Relaxed structures from a DFT study of one Zr atom on free-standing monolayer 1T-TiS2 with two S vacancies, one in each face and as close as they can be

They can include metastable forms and reference structures, such as a clean host or a free molecule. Learned potentials proposed many of the starting structures, and made any amorphous part.

A slab (S30Ti16Zr, net moment 2 μB), relaxed in r2SCAN+rVV10:
47
Lattice="13.645 0 0 -6.8225 11.8169 0 0 0 17" pbc="T T F"
S 1.028 2.742 6.666
S 10.864 2.545 7.062
S 4.399 2.587 7.063
S 2.633 5.554 7.15
S 7.51 2.518 7.189
S -0.928 5.526 7.188
S 5.981 5.459 7.273
S 9.284 5.458 7.264
S -2.628 8.366 7.294
S 0.849 8.44 7.315
S -4.532 11.219 7.285
S -0.894 11.317 7.287
S 7.609 8.281 7.374
S 4.297 8.384 7.425
S 2.802 11.344 7.608
Ti -0.713 2.06 7.93
Ti 2.594 1.574 8.102
Ti 0.898 4.613 8.426
Ti 9.07 1.65 8.511
Ti 10.977 4.45 8.584
Ti 4.287 4.455 8.599
Ti 5.815 1.517 8.707
Ti 2.473 7.317 8.727
Ti -0.882 7.415 8.659
Ti -2.549 10.336 8.653
Ti 0.807 10.386 8.737
Ti 7.578 4.493 8.755
Ti 9.421 7.269 8.776
Ti 7.725 9.992 8.808
Ti 5.935 7.222 8.902
Ti 4.202 9.996 8.986
S 12.89 0.021 9.062
S 3.912 0.57 9.941
S -0.818 3.378 9.888
S 2.482 3.381 9.884
S 7.609 0.578 10.072
S 5.86 3.433 10.112
S 9.401 3.37 10.06
S 0.782 6.345 10.075
S -2.538 6.362 10.117
S -0.921 9.398 10.112
S 4.17 6.288 10.167
S 7.714 6.312 10.242
S -4.273 9.349 10.203
Zr 0.841 1.613 10.334
S 6.001 9.172 10.33
S 2.472 9.295 10.274

A slab (S30Ti16Zr), relaxed in r2SCAN+rVV10:
47
Lattice="13.645 0 0 -6.8225 11.8169 0 0 0 17" pbc="T T F"
S 0.854 2.425 6.828
S 10.973 2.52 6.842
S 4.414 2.551 6.778
S 7.667 8.247 6.845
S -4.294 11.347 6.826
S 7.685 2.508 6.93
S -0.877 5.431 6.912
S 2.615 5.441 6.876
S 6.012 5.404 6.932
S 9.354 5.404 6.919
S -2.56 8.345 6.914
S 0.847 8.37 6.941
S -0.803 11.366 6.875
S 4.27 8.447 7.016
S 2.626 11.295 7.013
Ti 2.806 1.621 8.007
Ti -0.932 1.817 8.141
Ti -5.715 10.107 8.141
Ti 0.903 4.511 8.246
Ti 9.328 1.515 8.333
Ti 11.02 4.516 8.34
Ti 2.493 7.308 8.349
Ti 5.974 7.32 8.335
Ti 9.416 7.289 8.344
Ti -0.868 7.384 8.319
Ti -2.463 10.351 8.25
Ti 6.073 1.481 8.351
Ti 7.671 4.428 8.426
Ti 4.316 4.518 8.352
Ti 0.751 10.329 8.35
Ti 3.968 10.173 8.543
S 4.161 0.54 9.622
S 2.544 3.338 9.62
S 11.211 0.539 9.686
S -0.781 3.403 9.737
S -4.269 9.445 9.738
S 6.069 9.442 9.685
S 7.646 0.49 9.786
S 5.965 3.447 9.772
S 9.392 3.445 9.789
S -2.544 6.411 9.795
S 0.82 6.361 9.757
S 4.245 6.38 9.784
S 7.675 6.414 9.791
S -0.906 9.349 9.759
S 2.44 9.289 9.896
Zr 6.64 11.713 10.222

A slab (S30Ti16Zr, net moment 2 μB), relaxed in r2SCAN+rVV10:
47
Lattice="13.645 0 0 -6.8225 11.8169 0 0 0 17" pbc="T T F"
S 7.727 7.835 6.74
S 4.49 2.567 7.019
S 5.981 5.202 7.036
S 9.416 5.192 7.124
S -2.523 8.318 7.14
S 7.712 2.393 7.229
S -0.878 5.366 7.206
S 2.548 5.444 7.212
S -0.824 11.302 7.201
S 11.008 2.392 7.3
S 0.884 8.368 7.252
S 2.522 11.339 7.344
S -4.269 11.456 7.311
S 0.685 2.325 7.356
S 4.388 8.582 7.448
Ti -5.621 9.744 7.875
Ti 2.769 1.89 8.29
Ti 5.974 7.027 8.325
Ti 9.386 7.16 8.439
Ti 5.959 1.456 8.614
Ti 7.688 4.278 8.647
Ti 0.836 4.509 8.603
Ti 4.321 4.462 8.629
Ti -0.838 7.329 8.606
Ti -2.389 10.202 8.56
Ti 11.029 4.49 8.67
Ti 2.555 7.353 8.657
Ti 0.753 10.288 8.724
Ti 9.199 1.47 8.834
Ti 12.506 1.684 8.773
S 6.366 11.05 8.821
Ti 3.909 10.435 8.869
S -4.401 9.205 9.841
S 7.619 6.422 9.89
Zr -4.979 11.567 9.855
S 4.159 0.559 9.951
S 2.541 3.417 10.007
S -2.581 6.385 10.029
S 4.359 6.427 9.985
S 5.963 3.432 10.05
S -0.87 3.461 10.144
S 9.326 3.501 10.136
S 0.87 6.396 10.065
S -0.923 9.286 10.118
S 7.547 0.464 10.161
S 2.484 9.309 10.221
S 10.956 0.57 10.26

A slab (S30Ti16Zr), relaxed in r2SCAN+rVV10:
47
Lattice="13.645 0 0 -6.8225 11.8169 0 0 0 17" pbc="T T F"
S 0.955 2.825 6.733
S 11.068 2.508 6.9
S 7.613 8.032 6.936
S 9.385 5.324 7.025
S -0.907 5.636 7.007
S 2.671 5.574 7.023
S 4.392 2.39 7.108
S 7.861 2.405 7.093
S 6.037 5.312 7.11
S 0.836 8.501 7.234
S 4.328 8.458 7.271
S -2.647 8.637 7.315
S 2.697 11.247 7.333
S -6.014 11.763 7.436
Ti -4.736 9.734 7.491
S -1.041 11.36 7.516
Ti -0.775 1.862 8.053
Ti 2.531 1.836 8.22
Ti 0.834 4.671 8.298
Ti -2.551 4.505 8.437
Ti 6.347 1.594 8.534
Ti 4.341 4.439 8.501
Ti 2.507 7.334 8.547
Ti 9.565 1.452 8.567
Ti 7.783 4.388 8.583
Ti 9.314 7.12 8.556
Ti 5.91 7.173 8.579
Ti -0.878 7.456 8.59
Ti 0.86 10.373 8.746
Ti 4.119 10.109 8.881
Ti -2.419 10.323 9.113
S 11.818 0.447 9.725
S -0.732 3.453 9.701
S 2.475 3.497 9.762
S -4.489 9.227 9.806
Zr -6.169 11.146 9.808
S 9.549 3.423 9.943
S -2.528 6.345 9.939
S 0.837 6.423 9.937
S 5.984 3.397 9.966
S 4.223 6.314 9.982
S 7.652 6.297 10.008
S 3.064 0.37 10.076
S 7.816 0.573 10.075
S 5.983 9.2 10.09
S 2.523 9.269 10.201
S -0.766 9.281 10.267

A slab (S30Ti16Zr, net moment 2 μB), relaxed in r2SCAN+rVV10:
47
Lattice="13.645 0 0 -6.8225 11.8169 0 0 0 17" pbc="T T F"
S 0.945 2.845 6.557
S 4.381 2.599 6.745
S 11.019 2.461 6.755
S 7.611 2.536 6.861
S 9.277 5.484 6.935
S -0.927 5.569 6.877
S 2.626 5.578 6.929
S 5.965 5.476 7.046
S -0.82 11.288 6.999
S 0.865 8.383 7.091
S -2.534 8.461 7.067
S 7.408 8.419 7.232
Ti -4.414 9.803 7.152
S 2.736 11.247 7.231
S 1.221 0.014 7.258
S 4.253 8.403 7.292
Ti -0.743 1.864 7.852
Ti 2.692 1.825 7.984
Ti 9.14 1.57 8.187
Ti 11.051 4.465 8.242
Ti 0.829 4.596 8.188
Ti 5.936 1.494 8.338
Ti 4.283 4.532 8.378
Ti 7.614 4.453 8.459
Ti 9.395 7.217 8.488
Ti 2.406 7.281 8.541
Ti -0.881 7.376 8.467
Ti 0.907 10.323 8.513
Ti 5.809 7.233 8.742
Ti -2.151 10.375 8.663
Ti 3.948 10.036 8.858
Zr 7.137 10.157 9.05
S 12.168 0.135 9.336
S -0.817 3.374 9.542
S 4.037 0.607 9.563
S 2.465 3.392 9.608
S -4.228 9.508 9.629
S 9.427 3.349 9.693
S 7.686 0.591 9.781
S 5.929 3.434 9.79
S -2.559 6.314 9.84
S 0.749 6.305 9.878
S 7.718 6.287 9.943
S 4.08 6.204 10.005
S -0.745 9.27 10.026
S 2.324 9.224 10.159
S 5.587 8.936 10.443

A slab (S30Ti16Zr, net moment 2 μB), relaxed in r2SCAN+rVV10:
47
Lattice="13.645 0 0 -6.8225 11.8169 0 0 0 17" pbc="T T F"
S 0.779 2.867 6.648
S 4.367 2.444 6.846
S 11.024 2.58 6.84
S 7.8 2.507 6.928
S 6.085 5.451 6.985
S -0.886 5.574 7.023
S 2.646 5.559 6.994
Zr 6.114 9.888 6.961
S 9.419 5.429 7.072
S 2.607 11.264 7.095
S 0.875 8.378 7.197
S 4.204 8.407 7.166
S 7.963 8.367 7.16
S -2.501 8.384 7.294
S -0.992 11.247 7.303
S 0.618 0.081 7.429
Ti 2.47 1.859 7.93
Ti -0.937 1.85 8.11
Ti 6.269 1.558 8.253
Ti 4.333 4.438 8.338
Ti 0.9 4.605 8.302
Ti 9.471 1.48 8.43
Ti 7.772 4.445 8.511
Ti -2.563 4.546 8.458
Ti 5.992 7.2 8.518
Ti -0.696 7.287 8.627
Ti 2.611 7.355 8.611
Ti 0.82 10.301 8.611
Ti -4.127 7.269 8.705
Ti 3.907 10.358 8.786
Ti -5.4 10.047 8.874
Ti -2.267 10.024 8.871
S 3.065 0.009 9.333
S 6.086 9.538 9.547
S 2.554 3.343 9.641
S 11.376 0.59 9.66
S -0.75 3.421 9.722
S 5.973 3.333 9.763
S 7.71 0.583 9.857
S 9.448 3.437 9.862
S 4.32 6.302 9.925
S -2.409 6.244 10.047
S 0.953 6.299 9.993
S 7.663 6.281 9.97
S 2.475 9.257 10.138
S -0.658 9.244 10.225
S -4.01 8.963 10.351

A slab (S30Ti16Zr, net moment 2 μB), relaxed in r2SCAN+rVV10:
47
Lattice="13.645 0 0 -6.8225 11.8169 0 0 0 17" pbc="T T F"
S 0.94 2.773 6.713
S 4.398 2.533 6.801
S 11.218 2.349 6.862
S -0.881 5.507 6.89
S 2.704 5.576 6.91
S 7.747 2.386 6.968
S 6.078 5.431 7.015
S 9.385 5.398 6.992
Zr 4.988 11.698 6.976
S -2.582 8.409 7.091
S 0.903 8.386 7.071
S -0.828 11.207 7.079
S 7.69 8.343 7.223
S 2.629 11.121 7.211
S 4.445 8.576 7.261
S -6.068 11.775 7.712
Ti 2.676 1.819 8.065
Ti 0.925 4.661 8.23
Ti -0.59 1.96 8.323
Ti -2.505 4.419 8.345
Ti 5.954 1.418 8.386
Ti 9.3 1.46 8.421
Ti 4.353 4.511 8.35
Ti -0.797 7.319 8.4
Ti 7.699 4.334 8.453
Ti 9.495 7.184 8.506
Ti 2.51 7.339 8.477
Ti 5.974 7.175 8.626
Ti -2.277 10.161 8.615
Ti 0.888 10.299 8.583
Ti 7.648 9.785 8.921
Ti 4.101 10.005 9.068
S 3.972 0.467 9.515
S 11.503 0.452 9.475
S 2.541 3.419 9.654
S 5.975 3.378 9.798
S 9.483 3.36 9.797
S -0.762 3.645 9.804
S 7.693 0.516 9.886
S 7.761 6.23 9.927
S -2.484 6.318 9.867
S 4.225 6.28 9.925
S 0.869 6.396 9.866
S -4.132 9.255 10.018
S -0.804 9.256 10.019
S 2.328 9.185 10.175
S 5.952 9.121 10.287

A slab (S30Ti16Zr, net moment 2 μB), relaxed in r2SCAN+rVV10:
47
Lattice="13.645 0 0 -6.8225 11.8169 0 0 0 17" pbc="T T F"
S 7.795 2.767 6.287
S 11.074 3.018 6.399
S 4.364 2.541 6.546
S 5.935 5.569 6.819
S 2.451 5.565 6.863
S 9.301 5.71 6.943
S 0.809 2.286 7.005
S -0.866 5.694 6.978
S 4.208 8.481 7.25
S 10.864 0.014 7.311
S 0.646 8.608 7.285
S 7.562 8.508 7.38
S -2.776 8.554 7.514
Ti 6.44 1.618 7.744
Ti 9.399 1.883 7.703
S -1.426 11.35 7.678
Ti 12.405 1.821 7.798
S -4.599 11.457 7.88
Ti 4.228 4.44 7.969
Ti 0.77 4.567 8.243
Ti 7.651 4.551 8.154
Ti -2.63 4.663 8.248
Ti 2.443 7.365 8.542
Ti 3.908 1.438 8.589
Ti 5.898 7.191 8.594
Ti 9.331 7.28 8.749
Ti -1.039 7.359 8.68
Ti 4.28 10.016 8.917
Ti 0.378 10.2 8.886
S 8.072 0.549 9.125
Ti 7.589 9.948 9.116
Ti -2.917 10.292 9.31
S 5.843 3.103 9.406
Zr 1.269 1.385 9.507
S 9.384 3.358 9.461
S -0.87 3.26 9.617
S 2.616 3.427 9.555
S 6.044 11.794 9.611
S 4.134 6.137 9.764
S 7.537 6.058 9.93
S 0.777 6.244 9.902
S -2.633 6.244 10.061
S 2.405 9.369 10.051
S 5.804 8.898 10.318
S -1.018 9.237 10.41
S -4.518 8.99 10.513
S 3.419 0.429 10.713

A slab (S30Ti16Zr), relaxed in r2SCAN+rVV10:
47
Lattice="13.645 0 0 -6.8225 11.8169 0 0 0 17" pbc="T T F"
S 0.999 2.74 6.505
S 4.441 2.501 6.604
S 11.034 2.527 6.659
S 6.107 5.427 6.745
S -0.884 5.507 6.733
S 2.68 5.488 6.686
S 7.748 2.411 6.781
S 9.411 5.439 6.799
S 0.901 8.355 6.809
S -2.539 8.425 6.927
S 4.358 8.399 6.897
S -0.833 11.249 6.852
S 2.704 11.262 6.889
S 7.751 8.342 6.967
S -5.748 11.798 7.686
Ti 2.744 1.796 7.916
Zr -0.782 1.739 8.006
Ti 0.887 4.515 8.062
Ti 4.424 4.487 8.12
Ti 6.078 1.47 8.183
Ti 9.431 1.462 8.218
Ti 7.766 4.391 8.211
Ti -2.551 4.465 8.246
Ti -0.763 7.301 8.187
Ti 2.549 7.256 8.168
Ti 0.92 10.321 8.225
Ti -4.134 7.214 8.336
Ti 5.988 7.201 8.318
Ti 4.058 10.077 8.44
Ti -2.231 10.188 8.441
Ti 7.741 9.766 8.684
S 4.106 0.515 9.377
S 2.605 3.429 9.469
S 11.333 0.363 9.603
S 7.734 0.508 9.647
S 5.989 3.391 9.586
S 0.924 6.406 9.626
S 9.36 3.453 9.707
S -0.64 3.582 9.651
S -2.437 6.348 9.731
S 4.256 6.295 9.655
S 7.726 6.297 9.714
S 2.497 9.23 9.768
S -0.697 9.284 9.776
S 5.89 9.228 9.851
S -4.074 9.256 9.862
Ti 11.218 2.456 10.495

A slab (S30Ti16Zr), relaxed in r2SCAN+rVV10:
47
Lattice="13.645 0 0 -6.8225 11.8169 0 0 0 17" pbc="T T F"
S 4.286 2.627 6.72
S 7.503 2.615 6.702
S 11.058 2.563 6.671
S 0.939 2.772 6.675
S -0.819 5.576 6.842
S 9.383 5.522 6.924
S 2.67 5.632 6.917
S -0.783 11.282 6.949
S 6.04 5.508 6.953
S -2.508 8.46 7.058
S 1.002 8.48 7.055
S 4.448 8.433 7.207
S 7.756 8.443 7.266
S 3.003 11.362 7.603
S -5.72 11.78 7.78
Ti 9.184 1.805 7.939
Zr -0.822 1.67 8.092
Ti 2.665 1.857 8.083
Ti 5.91 1.503 8.185
Ti -2.529 4.588 8.241
Ti 0.902 4.638 8.223
Ti 4.347 4.557 8.334
Ti 7.646 4.53 8.359
Ti -0.699 7.385 8.376
Ti -4.071 7.285 8.504
Ti 2.633 7.389 8.464
Ti 0.857 10.374 8.487
Ti 6.045 7.249 8.609
Ti -2.208 10.219 8.555
Ti 4.485 9.952 8.945
Ti 7.84 9.836 9.013
S 4.069 0.542 9.476
S 9.491 3.345 9.623
S -0.752 3.498 9.645
S 7.592 0.73 9.687
S 2.562 3.478 9.659
S 5.969 3.463 9.69
S -2.377 6.33 9.838
S 0.937 6.428 9.832
S 7.846 6.237 9.923
S 4.264 6.319 9.925
S 12.046 0.23 10.049
S -0.666 9.34 9.977
Ti 2.914 11.796 10.02
S -3.947 9.25 10.08
S 2.583 9.419 10.167
S 6.155 9.004 10.329

A slab (S30Ti16Zr, net moment 2 μB), relaxed in r2SCAN+rVV10:
47
Lattice="13.645 0 0 -6.8225 11.8169 0 0 0 17" pbc="T T F"
S -4.075 11.383 6.707
S -2.472 8.33 6.81
S 7.76 8.365 6.798
S -0.747 11.458 6.903
S 4.315 2.659 6.96
S 9.426 5.316 7.026
S 0.879 8.449 6.98
S 2.503 11.458 7.046
S 7.721 2.572 7.056
S 5.978 5.497 7.1
S -0.795 5.28 7.156
S 2.479 5.481 7.224
S 11.248 2.228 7.415
S 4.273 8.742 7.475
Zr 4.835 11.206 7.835
Ti -5.517 10.182 8.141
Ti -2.394 10.348 8.119
S 0.387 0.719 8.204
Ti 2.852 1.486 8.231
Ti -4.126 7.304 8.293
Ti 6.015 1.6 8.418
Ti -0.929 7.45 8.351
Ti 6.197 7.472 8.427
Ti 0.794 10.377 8.408
Ti 7.683 4.513 8.529
Ti 2.362 7.492 8.52
Ti 9.144 1.533 8.592
Ti -2.586 4.541 8.607
Ti 4.29 4.664 8.555
Ti 0.81 4.736 8.762
Ti 12.308 1.767 9.391
S 4.231 0.488 9.696
S 2.454 3.301 9.702
S -4.088 9.405 9.659
S -0.992 9.402 9.732
S 6.442 9.697 9.657
Ti 4.225 9.135 9.844
S 7.54 0.506 9.927
S 5.934 3.529 9.901
S -2.56 6.525 9.885
S 7.78 6.514 9.872
S 4.33 6.698 9.939
S 9.347 3.478 9.986
S 0.755 6.568 10.039
S 10.924 0.083 10.139
S 2.001 9.299 10.173
S -0.861 3.771 10.293

A slab (S30Ti16Zr, net moment 2 μB), relaxed in r2SCAN+rVV10:
47
Lattice="13.645 0 0 -6.8225 11.8169 0 0 0 17" pbc="T T F"
S 4.582 2.694 6.51
S 11.029 2.523 6.738
S 7.661 2.574 6.731
S 5.875 5.597 6.775
S 9.246 5.563 6.783
S -0.803 5.483 7.004
S 2.403 5.455 7.004
S -2.636 8.466 7.043
S -0.926 11.293 6.985
S 0.81 8.403 7.075
S 7.541 8.411 7.122
S 4.182 8.381 7.175
S 2.808 11.286 7.236
S 0.587 2.356 7.345
S -4.745 11.419 7.477
Ti 2.863 1.827 7.655
Ti 10.937 4.682 8.018
Ti 9.173 1.582 8.066
Ti 7.451 4.633 8.085
Ti 5.943 1.592 8.19
Ti 4.248 4.555 8.206
Ti 9.343 7.381 8.449
Ti -0.898 7.452 8.444
Ti 2.417 7.26 8.508
Ti -2.55 10.352 8.475
Ti 0.807 10.412 8.464
Ti 0.696 4.43 8.646
Ti 5.843 7.267 8.561
Ti 12.225 2.162 8.684
Ti 7.588 9.921 8.782
Ti 4.147 9.998 8.77
S 5.932 11.769 9.259
S 4.045 0.713 9.589
S 2.696 3.356 9.604
S 6 3.5 9.588
S 7.675 0.679 9.684
Zr 1.388 1.179 9.716
S 10.166 3.018 9.703
S 7.68 6.203 9.782
S -2.602 6.268 9.759
S 4.13 6.257 9.877
S -0.942 9.43 9.891
S 0.721 6.443 9.954
S -4.269 9.295 10.044
S 2.425 9.316 10.039
S 5.883 9.012 10.168
S -0.193 3.068 10.49

A slab (S30Ti16Zr, net moment 2 μB), relaxed in r2SCAN+rVV10:
47
Lattice="13.645 0 0 -6.8225 11.8169 0 0 0 17" pbc="T T F"
S 1.228 2.878 6.558
S 4.492 2.592 6.841
S 7.562 2.547 6.972
S 2.736 5.611 6.994
S -0.9 5.528 7.056
S 6.067 5.511 7.12
S 9.376 5.503 7.158
S 0.887 8.382 7.209
S -0.869 11.227 7.217
S -2.61 8.468 7.306
S 11.047 2.309 7.37
S 4.351 8.424 7.39
S 2.779 11.21 7.434
S 7.633 8.443 7.456
S -5.351 11.682 7.662
Zr -0.32 1.659 7.956
Ti 2.869 1.78 8.144
Ti 8.969 1.442 8.334
Ti 1.008 4.582 8.258
Ti 5.91 1.493 8.486
Ti 7.698 4.442 8.531
Ti 4.411 4.535 8.459
Ti -2.579 4.6 8.51
Ti -0.798 7.363 8.54
Ti 2.534 7.284 8.62
Ti 0.88 10.322 8.66
Ti 5.987 7.221 8.811
Ti -4.235 7.353 8.755
Ti -2.323 10.246 8.812
Ti 4.124 9.992 9.014
Ti 7.558 9.953 9.147
S 2.565 3.415 9.708
S 5.591 11.802 9.745
S 4.082 0.569 9.769
Ti 11.229 2.014 9.848
S -0.591 3.398 9.77
S 5.953 3.434 9.907
S 9.35 3.357 9.931
S 7.639 0.529 9.999
S 0.852 6.341 9.953
S 4.19 6.239 10.07
S 7.744 6.249 10.12
S -2.461 6.333 10.064
S -0.794 9.281 10.138
S -4.203 9.357 10.242
S 2.435 9.218 10.253
S 5.87 8.971 10.442

A slab (S30Ti16Zr, net moment 2 μB), relaxed in r2SCAN+rVV10:
47
Lattice="13.645 0 0 -6.8225 11.8169 0 0 0 17" pbc="T T F"
S 7.68 8.217 6.482
S -4.099 11.366 6.522
S 4.487 2.497 6.579
S 5.974 5.318 6.591
S 9.313 5.339 6.671
S -2.432 8.258 6.688
S -0.689 11.306 6.726
S 2.534 5.38 6.827
S 7.767 2.378 6.888
S 0.892 8.33 6.868
S -0.825 5.21 7.004
S 4.288 8.581 7.032
S 0.759 2.207 7.106
S 2.628 11.377 7.092
Ti -5.5 10.032 7.723
S 11.265 2.355 7.792
Ti 2.92 1.585 7.865
Ti 5.956 7.137 7.93
Ti -2.41 10.288 8.024
Ti 9.369 7.36 8.052
Ti 6.061 1.431 8.201
Ti 4.378 4.422 8.16
Ti 7.662 4.385 8.183
Ti 10.866 4.676 8.183
Ti -0.844 7.33 8.206
Ti 1.073 4.445 8.337
Ti 2.572 7.339 8.315
Ti 0.736 10.256 8.3
Ti 9.179 1.416 8.612
Ti 3.919 10.299 8.617
Zr -0.534 1.203 8.96
S 6.326 10.478 9.067
S 4.183 0.445 9.449
S -4.206 9.349 9.433
S 2.75 3.289 9.543
S 7.591 6.53 9.475
S 5.947 3.415 9.6
S -2.603 6.433 9.65
S 4.384 6.389 9.564
S -0.929 9.268 9.64
S 0.863 6.31 9.718
S 7.44 0.422 9.844
S 9.154 3.67 9.8
S 2.39 9.227 9.885
S 10.788 0.39 10.243
Ti 11.149 2.668 10.244
S -0.236 3.064 10.518

A slab (S30Ti16Zr, net moment 2 μB), relaxed in r2SCAN+rVV10:
47
Lattice="13.645 0 0 -6.8225 11.8169 0 0 0 17" pbc="T T F"
S -4.064 11.238 6.712
S 4.515 2.591 6.821
S 6.022 5.34 6.983
S 7.684 8.226 6.984
S 7.659 2.463 7.13
S 9.402 5.325 7.139
S 2.518 5.424 7.115
S -2.465 8.227 7.078
S -0.744 11.311 7.077
S 10.858 2.494 7.197
S -0.844 5.298 7.211
S 0.895 8.347 7.204
S 2.573 11.341 7.346
S 0.666 2.096 7.528
S 4.421 8.628 7.486
Ti 2.917 1.466 7.93
Ti -5.489 10.107 8.082
Ti 4.278 4.399 8.417
Ti 5.977 7.071 8.387
Ti -2.392 10.248 8.38
Ti 6.021 1.512 8.519
Ti 9.483 7.203 8.502
Ti 7.695 4.363 8.601
Ti 0.898 4.508 8.577
Ti -0.795 7.335 8.553
Ti 2.604 7.386 8.61
Ti 12.228 1.514 8.684
Ti 11.053 4.398 8.66
Ti 0.726 10.324 8.654
Ti 9.127 1.548 8.769
Ti 3.893 10.428 8.935
S 6.467 11.161 9.291
S 3.98 0.456 9.742
S 2.688 3.3 9.789
S -4.263 9.348 9.781
S 5.915 3.428 9.93
S 4.343 6.338 9.917
S 7.64 6.46 9.914
Zr 1.013 1.541 10.025
S 0.873 6.317 10.031
S -2.559 6.406 10.014
S -0.936 9.285 9.989
S 7.448 0.462 10.091
S -0.83 3.292 10.148
S 9.303 3.533 10.114
S 2.417 9.288 10.199
S 10.759 0.588 10.288

A slab (S30Ti16Zr, net moment 2 μB), relaxed in r2SCAN+rVV10:
47
Lattice="13.645 0 0 -6.8225 11.8169 0 0 0 17" pbc="T T F"
S 0.616 2.879 6.63
S 4.518 2.465 6.981
S 10.983 2.625 6.985
S -0.989 5.597 7.135
S 7.808 2.494 7.167
S 2.64 5.423 7.17
S 6.068 5.403 7.222
S 2.618 11.216 7.239
S 9.334 5.491 7.258
S 0.852 8.335 7.293
S 4.3 8.345 7.319
S 7.688 8.309 7.355
S -0.902 11.231 7.365
S -2.625 8.49 7.478
Ti 2.432 2.023 7.746
S 1.041 0.117 8.02
Ti -0.922 1.883 8.199
Ti 0.736 4.634 8.406
Ti 6.268 1.466 8.541
Ti 4.41 4.413 8.543
Ti 9.51 1.43 8.552
Ti -2.608 4.544 8.621
Ti 7.756 4.39 8.733
Ti 2.511 7.237 8.67
Ti -0.811 7.338 8.738
Ti 0.917 10.281 8.695
Ti 5.892 7.201 8.755
Ti 9.442 7.238 8.801
Ti 4.005 10.113 8.808
Ti 7.586 9.844 8.942
Ti -2.214 10.182 9.018
S 11.501 0.446 9.634
S 2.441 3.16 9.777
S -0.801 3.417 9.861
S 7.83 0.513 10.04
S 5.997 3.367 10.011
S 9.462 3.38 10.046
S 4.49 0.52 10.115
S 4.221 6.238 10.106
S 0.867 6.306 10.106
Zr 2.16 0.643 10.225
S -2.515 6.35 10.194
S 7.691 6.32 10.167
S 2.507 9.236 10.218
S 5.854 9.249 10.227
S -0.666 9.263 10.318
S -4.286 9.669 10.37

A slab (S30Ti16Zr, net moment 4 μB), relaxed in r2SCAN+rVV10:
47
Lattice="13.645 0 0 -6.8225 11.8169 0 0 0 17" pbc="T T F"
S 7.621 7.821 6.698
S 0.902 2.82 6.77
S 11.062 2.469 7.013
S 6.014 5.236 7.04
S 2.662 5.567 7.001
S 4.365 2.446 7.054
S 7.732 2.397 7.088
S 9.39 5.305 7.117
S -0.937 5.648 7.08
S 4.277 8.464 7.128
S 0.769 8.499 7.256
S 2.706 11.288 7.338
S -2.984 8.743 7.432
S -1.058 11.304 7.512
S -5.833 11.796 7.564
Ti -5.317 9.52 7.956
Ti -0.756 1.844 8.154
Ti 2.553 1.884 8.21
Ti 0.866 4.684 8.321
Ti 6.028 7.288 8.338
Ti 9.304 1.528 8.543
Ti -2.542 4.44 8.507
Ti 4.329 4.54 8.495
Ti 2.56 7.368 8.503
Ti 6.184 1.583 8.584
Ti 7.685 4.373 8.602
Ti 9.374 7.008 8.722
Ti -0.769 7.37 8.69
Ti 4.174 10.158 8.751
Ti 0.859 10.382 8.751
Ti -2.413 10.294 9.15
S 6.331 9.271 9.567
S 12.021 0.344 9.838
S -0.704 3.445 9.775
S 2.499 3.532 9.772
S 4.292 6.399 9.89
S 5.905 3.426 9.995
S 9.485 3.385 9.979
S -2.496 6.315 10.05
S 7.572 6.292 9.995
S 0.904 6.435 9.993
Zr -5.91 11.293 10.021
S 3.33 0.472 10.07
S 7.742 0.574 10.092
S 2.638 9.316 10.141
S -4.371 9.22 10.189
S -0.749 9.305 10.302

A slab (S30Ti16Zr, net moment 2 μB), relaxed in r2SCAN+rVV10:
47
Lattice="13.645 0 0 -6.8225 11.8169 0 0 0 17" pbc="T T F"
S 10.874 2.748 6.737
Ti 4.153 0.438 6.754
S 0.552 2.615 6.801
S 7.53 2.589 6.793
S 4.084 2.687 6.852
S 9.119 5.531 6.936
S -0.967 5.533 6.958
S -2.725 8.261 6.982
S -4.62 11.096 7.014
S -0.756 11.096 6.999
S 2.409 5.518 7.111
S 5.734 5.518 7.086
S 0.775 8.391 7.223
S 7.403 8.394 7.2
S 4.082 8.457 7.374
S 10.848 0.1 8.192
Ti 9.216 1.89 8.205
Ti 12.505 1.89 8.202
Ti 10.887 4.647 8.293
Zr 2.082 1.577 8.439
Ti 6.1 1.606 8.358
Ti 0.66 4.616 8.442
Ti 7.476 4.594 8.407
Ti -2.724 10.073 8.409
Ti 4.079 4.527 8.523
Ti -1.07 7.308 8.514
Ti 9.234 7.302 8.501
Ti 2.312 7.3 8.699
Ti 5.861 7.29 8.677
Ti 7.702 10.107 8.741
Ti 0.49 10.121 8.759
Ti 4.096 9.835 9.131
S 4.194 0.501 9.276
S 0.208 0.441 9.596
S 7.813 0.517 9.574
S 5.845 3.415 9.807
S -1.125 3.498 9.771
S 9.251 3.503 9.766
S 2.321 3.516 9.911
S -2.746 6.399 9.929
S 0.576 6.349 10.026
S 7.583 6.326 10
S -4.316 9.278 10.039
S -1.141 9.278 10.043
S 4.096 6.304 10.056
S 5.961 9.227 10.249
S 2.232 9.27 10.263

A slab (S30Ti16Zr, net moment 2 μB), relaxed in r2SCAN+rVV10:
47
Lattice="13.645 0 0 -6.8225 11.8169 0 0 0 17" pbc="T T F"
S 10.825 2.847 6.649
S 7.471 2.566 6.774
S 4.338 2.552 6.862
S -0.849 5.529 7.03
S 5.86 5.511 7.007
S 9.222 5.566 6.952
S 2.492 5.507 7.075
S -2.635 8.373 7.138
S -0.897 11.226 7.143
S 0.84 8.477 7.236
S 7.563 8.39 7.279
S -4.563 11.22 7.341
S 4.259 8.467 7.358
S 0.727 2.271 7.454
S 3.75 11.802 7.666
Ti 9.081 1.786 8.128
Ti 12.214 1.762 8.127
Ti 2.907 1.451 8.216
Ti 10.939 4.542 8.294
Ti 5.994 1.509 8.388
Ti 4.202 4.455 8.389
Ti 7.509 4.523 8.372
Ti 0.821 4.609 8.482
Ti 9.375 7.264 8.541
Ti -0.958 7.365 8.489
Ti -2.658 10.33 8.57
Ti 5.913 7.204 8.698
Ti 2.481 7.372 8.66
Ti 0.544 10.252 8.747
Ti 7.75 9.96 8.891
Ti 4.343 9.95 9.069
S 6.195 11.729 9.576
S 7.807 0.563 9.695
S 9.314 3.426 9.705
S -1.149 3.444 9.841
S 2.61 3.404 9.833
S 5.938 3.432 9.803
S 4.209 0.546 9.906
S -2.606 6.381 9.928
Zr 0.7 1.923 10.039
S 7.699 6.236 9.977
S 4.167 6.251 10.005
S 0.729 6.36 10.014
S -0.986 9.303 10.072
S -4.211 9.23 10.161
S 2.446 9.366 10.153
S 6.033 8.943 10.351
